Computed values

Ni11S24 (space group P2/m, monoclinic) / DFT (PBEsol) / net magnetization: 0.00 μB per atom
rutile MgF2 (space group P42/mnm) / r2SCAN+U / net magnetization: 0.00 μB per atom
Mo2O5 (space group Pnna, orthorhombic) / r2SCAN+U / net magnetization: 0.00 μB per atom
zinc-blende BeSe (space group F-43m, cubic) / DFT (r2SCAN) / net magnetization: 0.00 μB per atom
Fe2TaAl (space group P3m1, trigonal) / DFT (r2SCAN) / net magnetization: 0.04 μB per atom
Pt4Au5P (space group C2/m, monoclinic) / DFT (r2SCAN) / net magnetization: 0.00 μB per atom
RbSr2AsI2 (space group R-3m, rhombohedral) / DFT (r2SCAN) / net magnetization: 0.00 μB per atom
RhAu3Sb2 (space group P21/m, monoclinic) / r2SCAN+rVV10 / net magnetization: 0.00 μB per atom